Computed values

Si0.5Ge0.5(100)-(2×1), with one H on each dimer atom versus amorphous SiO2 with 4.1 OH per nm², initial uptake of AsH3 with no inhibitor, precursor at 10 Pa by transition-state theory on ωB97M-V//r²SCAN+rVV10 (no better than guessing on published processes) (remark: r2SCAN+rVV10 missed its lab check on sticking probabilities; first steps on ideal surfaces, not a film's selectivity; one patch of a glass that a learned potential made; the limits are for a further step that takes 1 s or no time; the slab has a lower form; this approach missed its lab check on selectivity) -> lower bound on log₁₀ of the uptake rate on H-passivated SiGe relative to that on SiO2 (T = 400 °C) 1.1, lower bound on log₁₀ of the uptake rate on H-passivated SiGe relative to that on SiO2 (T = 500 °C) 0.9, lower bound on log₁₀ of the uptake rate on H-passivated SiGe relative to that on SiO2 (T = 600 °C) 0.6, upper bound on log10 of the uptake rate ratio of H-terminated SiGe to SiO2 at 400 °C 4.4, upper bound on log10 of the uptake rate ratio of H-terminated SiGe to SiO2 at 500 °C 3.8, upper bound on log10 of the uptake rate ratio of H-terminated SiGe to SiO2 at 600 °C 3.2